formula, space group, case, theory, result
Pr3Li4Ge4, Immm, -, r2SCAN meta-GGA, bulk resistivity at room temperature 42 μΩ·cm
Ba3Sb2S7, C2/c, -, r2SCAN+rVV10, frequency of the highest phonon mode 492 cm^-1; first moment of the normalized phonon density of states 165 cm^-1; Debye temperature from the mean phonon frequency 317 K; largest gap in the phonon spectrum 124 cm^-1; zero-point energy 30.7 meV per atom; gravimetric heat capacity at constant volume (298 K) 0.318 J/g·K
Zr2HfS6, C2/m, at 300 K, r2SCAN+rVV10, 3rd-order/2nd-order force ratio in percent for thermal displacements with classical statistics 17; 4ph percentage of the scattering rate of heat-carrying modes 7; coherence contribution to lattice thermal conductivity in percent 2
GaAuO2, P63/mmc, at 300 K, r2SCAN meta-GGA, "lattice thermal conductivity along the a axis within a single 100 nm grain 14 W m⁻¹ K⁻¹; single-grain lattice thermal conductivity κl (b axis, 100 nm grain) 14 W m⁻¹ K⁻¹; lattice contribution to the thermal conductivity along c within one grain of size 100 nm 12 W m⁻¹ K⁻¹"